W substituting for Ru at the coincidence interface of RuAl(110) with Ta-terminated WC-type TaN(0001), one solute atom per 1.51 nm², matched at 6:10 surface cells, rotated by 24.7°, TaN strained by 1.6% and -0.5% by r²SCAN (remark: not checked against measurements; an idealized interface, with no sites tried inside the TaN; the host has moments that may be an artifact; the conductor would break within itself first) => free-surface segregation energy from a substitutional site in bulk RuAl (negative if bound) (solute on the TaN fracture surface) 0.91 eV
S substitution for Ru at the coincidence-lattice interface between RuAl(110) and O-terminated α-quartz SiO2(0001), area per solute 1.26 nm², supercell with 10:6 surface cells, rotation angle 0°, in-plane strains in SiO2 of 1.1% and -1% by r²SCAN (remark: not checked against measurements; an idealized interface, with no sites tried inside the SiO2; the partner has distorted; may not be fully relaxed; the host has moments that may be an artifact; the interface was relaxed in a higher electronic state; the conductor would break within itself first; the fracture surfaces are metastable; the bare oxygen-rich face may have a lower form) => free-surface segregation energy from a substitutional site in bulk RuAl (negative if bound) (solute on the RuAl fracture surface) -3.48 eV